Simulation summary

α-cristobalite SiO2(101) with 4.9 single silanols per nm², reaction O-Si(NMe2)3* + H2O → O-Si(NMe2)2(OH)* + HNMe2 (co-reactant's ligand exchange; following O-H* + Si(NMe2)4 → O-Si(NMe2)3* + HNMe2; the grafted Si is bonded to one O of the surface), 1.63 nm² cell | r2SCAN+rVV10 | d_Si–O (newly formed bond, final state) 1.64 angstrom | d_H–O (newly formed bond, final state) 0.98 angstrom